First-principles data

Task: estimate the rev-vdW-DF2 result for the reaction ZrCpCl3(g) + 35/2 Al(CH3)3(g) → ZrAl3(s) + 23/2 AlCp(g) + 3 AlCl(g) + 105/2 H2(g) (remark: this method missed its lab check, putting depositions too far uphill).
Answer: electronic reaction energy 40.94 eV, reaction free energy with each gas at 1 bar (200 °C) 11.01 eV, reaction free energy with each gas at 1 bar (300 °C) 6.49 eV and reaction free energy with each gas at 1 bar (400 °C) 1.92 eV

Q: What does DFT-HSE06 give for a Ge dangling bond (backed by three O) with added OH near the interface of GeO2 on Ge(001) (in the amorphous GeO2, 3.6 Å away from interface 2) (remark: one site in one model)?
A: The net spin moment (charge state 0) is 0.00 μB.

Task: estimate the r2SCAN-D4//ωB97X-D3(BJ) result for gaseous AsCl2(OiPr) (name: dichloro(isopropoxy)arsine) (remark: not checked against measurements).
Answer: vertical ionization energy 10.02 eV, adiabatic electron affinity 1.42 eV and anion vertical detachment energy 3.30 eV

Q: What does HSE06 on r2SCAN geometries give for a Ga atom (neighbours O at 1.84 and 1.84 Å; H at 1.66 Å; nearest metal Zn at 2.71 Å; 1.34 Å from the defect) with the most spin in its sphere at an O vacancy holding one H (charge 0; as H on metal; the missing O was bonded to 1 In, 1 Ga and 1 Zn; nearest metals Ga at 1.3 Å, Zn at 2.2 Å, In at 2.3 Å, In at 3.1 Å and Ga at 3.5 Å) in a-InGaZnO4 obtained at a quenching rate of 270 K ps⁻¹ (remark: a learned potential made the glass; it may ionize in a larger cell; this form is never the stable one in HSE06)?
A: The net s spin on the atom (in its PAW sphere) is 0.087 electrons, the net p spin on the atom (in its PAW sphere) is 0.110 electrons and the net d spin on the atom (in its PAW sphere) is 0.011 electrons.

Q: What does DFT-HSE06 give for the complex formed by a germanium substitutional and a sulfur substitutional (Ge_Si–S_Si) in diamond cubic elemental silicon in Fd-3m (N↑ − N↓ equivalent to 1 μB at q = +1 and 0 μB at q = 0) (remark: such energies were too low in their lab check)?
A: The vertical emission energy if radiative (electron capture at charge +1) is 0.14 eV, the vertical photoionization energy (electron release from charge 0) is 0.21 eV, the vertical emission energy if radiative (hole capture at charge 0) is 0.93 eV and the vertical photoionization energy (hole release from charge +1) is 1.00 eV.

Q: What does DFT-HSE06 give for Si on B's site in h-BN in P63/mmc (net spin 0 μB at charge +1 and 1 μB at charge 0) (remark: other motions may carry the capture; one vibration describes it poorly; from an extrapolated curve; such barriers missed their lab check, and real ones can be far lower)?
A: The Marcus capture barrier (hole capture at charge 0) is 0.25 eV.

Task: estimate the HSE06 (partly with r2SCAN force constants) + T-matrix and Boltzmann transport result for sulfur replacing oxygen (S_O) in beta-gallium sesquioxide in C2/m (off-site S on a threefold O site with two octahedral Ga neighbors, q = +2, 1×10²⁰ cm⁻³ defects, no phonon scattering by free carriers, averaged over crystal directions) (remark: the same calculation in r2SCAN missed its lab check on dopants that give free carriers; the defect's scattering is probably a little low).
Answer: lattice thermal conductivity at 300 K (free paths limited by boundaries to 20 nm) 4.70 W/(m K), lattice thermal conductivity at 300 K (free paths limited by boundaries to 100 nm) 7.15 W/(m K) and lattice thermal conductivity at 300 K (free paths limited by boundaries to 1000 nm) 10.7 W/(m K)

Q: What does DFT-r2SCAN give for an O atom (bonded to 2 Ga and 1 Zn; 3.16 Å from the defect) at an O vacancy holding one H (charge +1; as H on metal; the missing O was bonded to 1 Ga and 3 Zn; nearest metals Ga at 1.8 Å, Zn at 2.0 Å, Zn at 2.3 Å, Zn at 3.1 Å and Ga at 3.4 Å) in amorphous gallium zinc oxide with an atomic Ga:Zn ratio of 1:2 (remark: such values missed their lab check; a learned potential made the glass; includes a lasting rearrangement of the glass)?
A: The quadrupole coupling C_Q of ¹⁷O is 5.39 MHz and the field-gradient asymmetry η is 0.50.